{"formula": "GaAlS3", "sg": "Cc", "case": "(010) surface, 12.8 Å film", "xc": "DFT (PBEsol)", "calculated band gap [eV]": 2.1}
{"formula": "Zr2TiN3", "sg": "P2/m", "xc": "r2SCAN meta-GGA", "lattice parameter along the a axis [Å]": 5.502, "b lattice parameter [Å]": 3.172, "cell parameter along the c axis [Å]": 7.779, "lattice angle β of the conventional cell [deg]": 90.06}
{"formula": "Mg2AuCd", "sg": "Fm-3m", "case": "(110) surface plane, t_film = 9.4 Å", "xc": "DFT (PBEsol)", "average DOS within approximately ±0.2 eV of the Fermi level [states/eV per atom]": 0.327}
{"formula": "LuAu2In", "sg": "Fm-3m", "case": "substitutional Sc on the Lu site, doped with 12.5% scandium", "xc": "DFT (PBE)", "lattice parameter along the a axis [Å]": 6.915, "average bond length at the dopant site (8 nearest neighbors) [Å]": 2.921, "relative variation of the volume per atom [%]": -0.792}